Calculated properties

PET-OMat corrected by r2SCAN, by classical dynamics run on MgVO3 [P-1], temperature: 1200 finished: mean CLTE, 300 K to 1200 K (MD, DFT-corrected potential) = 10.4 ×10⁻⁶ K⁻¹